Calculated properties

Within AM05, Rh7Ge (space group Pmm2) is found to have a near-Fermi-level density of states (DOS, window half-width ≈ 0.4 eV) of 1.317 states/eV per atom.